Computed values

cubic Zr₆PtIn (Pm3̄), neutral point defect Vac_In, 32 atoms per supercell by r2SCAN -> density of states N(E) averaged over approximately EF ± 0.4 eV 1.050 states/eV per atom
monoclinic Co₇Ge₃ (C2/m) by PBEsol -> density of states N(E) averaged over approximately EF ± 0.2 eV 1.081 states/eV per atom, degree of spin polarisation around EF -19.47 %, Hill shear modulus 88.26 GPa, Young's modulus E in the Hill approximation 233.3 GPa, largest local magnetic moment (spin contribution) 0.968 μ_B, isotropic Poisson ratio (VRH) 0.322
monoclinic Ba₃MoO₆ (P2₁/c) by HSE06 -> computed width of the largest electronic gap close to EF 3.583 eV, computed gap between the highest occupied and lowest unoccupied levels 3.583 eV
tetragonal CrRhPt₁₄ (P4/mmm), point defect Zn_Pt (site 5 of 5), 1 out of 28 by PBEsol -> density of states N(E) averaged over approximately EF ± 0.4 eV 1.257 states/eV per atom, degree of spin polarisation around EF 15.05 %, net spin magnetisation per cell 3.951 μ_B, largest local magnetic moment (spin contribution) 2.476 μ_B
monoclinic Ta₄CN (C2/m), neutral point defect Vac_C, 36-site supercell, all Δμ = 0 relative to the elemental phases by r2SCAN+SOC (remark: doubtful: it includes the strain energy of another functional's geometry) -> formation energy 2.48 eV
orthorhombic Hf₂Zr₂CN (Cmmm) by HSE06 -> computed bandgap energy 0.00 eV
tetragonal TiGaAl (I4₁/amd), neutral point defect Ti_Ga, 24 atoms per supercell by HSE06 -> density of states N(E) averaged over approximately EF ± 0.4 eV 0.357 states/eV per atom
orthorhombic ScPdCu₂Ni₂ (Imm2) by MS2 (remark: doubtful: it includes the strain energy of another functional's geometry) -> mixing energy relative to ScPdNi₄ and ScPdCu₄ in the F4̄3m structure -2.506 meV/atom
ScRuAl5 (P4/mmm), Au substituting for Ru, 1 in 4 by PET-OMat-S (machine-learned potential) -> substitution energy E_sub 0.80 eV
tetragonal BaAl₂S₄(1 0 0) slab (I422), slab thickness = 3.8 Å by r2SCAN -> conduction band minimum below the vacuum level 2.58 eV
ZrSe2 (Pca21) by rev-vdW-DF2 -> hole eff. mass (directional harmonic avg.) 0.297 m_e
orthorhombic MnCoB₂ (Pmc2₁), neutral point defect Vac_Mn, 32-site supercell, all Δμ = 0 relative to the elemental phases by PET-OMat-S (machine-learned potential) -> formation energy 1.86 eV
SrLa3Rh8 (R3m), neutral Rh vacancy (site 1 of 4), 36-atom cell, from the pure elements by PBEsol -> formation energy 1.75 eV
rhombohedral Sc₄Tl₃InSe₈ (R3̄m) by PBEsol -> incompressibility 49 GPa
hexagonal SrPdSb(112̄0) slab (P6₃/mmc), slab thickness = 9.0 Å by r2SCAN -> density of states N(E) averaged over approximately EF ± 0.4 eV 0.717 states/eV per atom
Ce4Cu3PtIn2 (Amm2) by PET-OMat-S (machine-learned potential) -> incompressibility 67 GPa
hexagonal AuAg₅ (P6̄2m), point defect Pd_Ag (next to 9 Ag and 3 Au), 1 out of 30 by SOGGA -> density of states N(E) averaged over approximately EF ± 0.4 eV 0.275 states/eV per atom
ZrCu4Al (F-43m), Cd substituting for Al, 12.5% Cd by MGGAC -> density of states N(E) averaged over approximately EF ± 0.4 eV 0.499 states/eV per atom
BiGaO3 (Pcca), (001) surface, 14.9 Å film by HISS -> computed bandgap energy 3.55 eV
CaCrO3, (001) film, about 8 Å thick, with S for the outermost O by r2SCAN -> density of states N(E) averaged over approximately EF ± 0.2 eV 0.349 states/eV per atom, degree of spin polarisation around EF 100 %, largest local magnetic moment (spin contribution) 2.634 μ_B
tetragonal Co₃Zn (P4/mmm) by PET-OMat-S (machine-learned potential) -> incompressibility 158 GPa
V2IrC (R3m), (11-20) surface, 7.1 Å film by HSE06 -> density of states N(E) averaged over approximately EF ± 0.2 eV 0.540 states/eV per atom
Sr₂CaI₆, 2D sheet by HSEsol -> E_vac − E_VBM 7.58 eV
tetragonal Hf₂Ru(1 1 0) slab (P4/mmm), slab thickness = 9.1 Å by r2SCAN -> surface energy 2.02 J m-2
Rb10CuAuO4Te2 (I4/mmm) by GW (G₀W₀@r2SCAN) -> median photon energy of the optical transitions 7.017 eV
triclinic Li₂SiGe₃As₆ (P1) by r2SCAN -> mean interatomic distance between silicon and its 4 nearest neighbouring atoms 2.373 Å
monoclinic HfZrTiS₆ (Cm) by HSE06+D3 -> mean interlayer distance 5.963 Å
zinc-blende HgSe (F4̄3m), point defect Re_Hg, 1 out of 16 by r2SCAN+rVV10 (remark: doubtful: the moment doesn't fit the electron count, so bands are partly filled on this k-mesh) -> computed gap between the highest occupied and lowest unoccupied levels 0.000 eV
monoclinic BeAs₂ (C2/c) by PBEsol -> formation energy -0.14 eV atom⁻¹
orthorhombic Rb₂ZnGe(0 1 0) slab (Cmcm), slab thickness = 15.7 Å by PET-OMAD-S+D3(BJ) (machine-learned potential) -> surface energy 0.61 J m-2
rhombohedral Ta₅Mo₂(0001) slab (R3̄m), slab thickness = 13.0 Å by HISS -> computed bandgap energy 0.00 eV
fcc Pd, point defect Ge_Pd, 1 out of 27 by r2SCAN-L -> density of states N(E) averaged over approximately EF ± 0.4 eV 1.526 states/eV per atom